DFT results

Calculations on HfSeH2 in R3m with MACE-MPA-0 (machine-learned potential) yield a formation energy per atom of -0.81 eV atom⁻¹. With OFR2, we obtain for tetragonal Ir₆RuTi in P4/mmm a formation energy per atom of -0.36 eV atom⁻¹. With HSE06 hybrid DFT, we obtain for monoclinic F₄O₂OsRb₂ in C2/m a calculated bandgap of 3.19 eV. Calculations on monoclinic C₆GeSi₃ in Cm (biaxially strained by -0.75% in the (100) plane) with OFR2 yield a mean atomic volume of 10.1 Å³ per atom. With DFT (PBEsol), we obtain for rhombohedral Al₅AsSb₄ in R3m (external pressure of 3 GPa) a calculated bandgap of 0.53 eV. Calculations on orthorhombic CdHg₃SSe₂Te in Amm2 with r2SCAN meta-GGA (remark: without LO-TO splitting) yield a top zone-centre optical mode of 228 cm⁻¹. Calculations on InGa4AlP6 in P3m1 with DFT-LDA yield a mean atomic volume of 20.6 Å³ per atom. With DFT (PBEsol), we obtain for trigonal CdPbS₃Sn in P3m1 an elastic-constant Debye temperature TD of 238.2 K. With DFT (PBEsol), we obtain for NiAsS in Pmn21 (remark: without LO-TO splitting) a top zone-centre optical mode of 352 cm⁻¹. Calculations on orthorhombic AlAsB₃P₃ in Amm2 (external pressure of 1.5 GPa) with GFN1-xTB (tight binding) yield a N(E) within ~0.2 eV of EF of 0.007 states/eV per atom. Calculations on In2AlNAs2 in I-4m2 (+1% biaxial strain in the (001) plane) with DFT (PBEsol) (remark: without LO-TO splitting) yield a top zone-centre optical mode of 410 cm⁻¹. With rVV10, we obtain for monoclinic CdI₄Nb in C2/m (remark: doubtful: the cells may be in different spin or electronic states, so their differences needn't come from the stated change; without LO-TO splitting) a top zone-centre optical mode of 197 cm⁻¹. Calculations on orthorhombic InZn in Pmmn (with the lattice vectors of InSn) with DFT (PBEsol) yield a N(E) within ~0.2 eV of EF of 0.447 states/eV per atom, a ⟨vF⟩ of 10.57 10⁵ m/s, an intraband plasma frequency ωp (isotropic average) of 8.621 eV and a mean ρ0 × λ over crystal directions of 8.481 10⁻¹⁶ Ω m². Calculations on tetragonal AsMg₄P₂Rb in P4/mmm (uniaxial strain ε = +1.2% along [100]) with HSE06 hybrid DFT yield a calculated bandgap of 1.80 eV. Calculations on orthorhombic In₂SSe in Pmn2₁ with DFT (PBEsol) (remark: doubtful: it relaxed to a cell whose proportions differ from the given one's by over 8%) yield a formation energy per atom of -0.49 eV atom⁻¹. Calculations on tetragonal AlNbPd₂ in P4/mmm with HSE06 hybrid DFT yield a N(E) within ~0.2 eV of EF of 0.485 states/eV per atom, a ⟨vF⟩ of 5.627 10⁵ m/s, an arithmetic mean of the Voigt and Reuss shear moduli of 73.02 GPa, an E_VRH of 194.1 GPa, a single-crystal elastic constant C11 of 273.3 GPa and a single-crystal elastic constant C12 of 121.0 GPa. Calculations on monoclinic Ba₂O₆PbSn in C2/m with HSE06 hybrid DFT yield a calculated lowest direct band-gap energy E_dir of 1.401 eV. Calculations on orthorhombic MgPb₂S₃ in Immm with r2SCAN meta-GGA yield a frequency of the lowest Γ-point optical mode (negative values denote imaginary frequencies) of -95.20 cm⁻¹. With HSE12, we obtain for PdAuIn2 in P-3m1 (+3% biaxial strain in the (0001) plane) a calculated bandgap of 0.00 eV. Calculations on Mg2CrSO8 in Amm2 with DFT (PBEsol) (remark: doubtful) yield a directional harmonic mean hole mass ⟨1/mh*⟩⁻¹ of 1.900 m₀. With SevenNet-0 (machine-learned potential), we obtain for B20 RuGe in P213 (+0.5% uniaxial strain along [110]) (remark: without LO-TO splitting) a top zone-centre optical mode of 223 cm⁻¹. With HSE06 hybrid DFT, we obtain for Cs2Ti2O5 in C2/m a calculated lowest direct band-gap energy E_dir of 5.173 eV. With PET-OMAD-S (machine-learned potential), we obtain for tetragonal MgNa₂PbSe₄ in I4̄ (external pressure of 1 GPa) (remark: doubtful: it relaxed to a cell whose proportions differ from the given one's by over 8%) a frequency of the lowest Γ-point optical mode (negative values denote imaginary frequencies) of 37.17 cm⁻¹. Calculations on tetragonal Cl₄Fr₂I₂Mn in I4/mmm with r²SCAN+SOC yield a net magnetization of 0.35 μB/atom. With r²SCAN+D3(BJ), we obtain for trigonal Mo₃S₃Se₂Te in P3m1 a formation energy per atom of -0.79 eV atom⁻¹. Calculations on cubic HfK₂O₆W in Fm3̄m with PET-OMAD-S (machine-learned potential) (remark: without LO-TO splitting) yield a top zone-centre optical mode of 901 cm⁻¹. With DFT (PBEsol), we obtain for trigonal CdMgSSe in P3m1 (biaxially strained by +3% in the (0001) plane) a total energy per atom referenced to zero strain of 11.37 meV/atom and an avg. in-plane stress (+ = tension) of 2.323 GPa. With r2SCAN meta-GGA, we obtain for monoclinic MgNaO₂Rb in C2/c (external pressure of 10 GPa) (remark: without LO-TO splitting) a top zone-centre optical mode of 679 cm⁻¹. Calculations on YLuSbTe in C2/m with optB88-vdW yield a N(E) within ~0.4 eV of EF of 0.421 states/eV per atom. Calculations on CaPtPb2O6 in Cmmm with MACE-MPA-0 (machine-learned potential) yield an arithmetic mean of the Voigt and Reuss shear moduli of 41.84 GPa, an E_VRH of 108.7 GPa, a Poisson's ratio (Hill) of 0.298, an aggregate compressional wave velocity VP of 4.184 km s⁻¹, a polycrystalline transverse sound velocity of 2.243 km s⁻¹ and an elastic-constant Debye temperature TD of 303.1 K. Calculations on KNa2Au3BiSb in R3m with HSE06 hybrid DFT yield a frequency of the lowest Γ-point optical mode (negative values denote imaginary frequencies) of 34.41 cm⁻¹. Calculations on rhombohedral C₂CaN₄Zn in R3̄m ((1+1) SL) with DFT (PBEsol) (remark: doubtful) yield a directional harmonic mean hole mass ⟨1/mh*⟩⁻¹ of 0.944 m₀.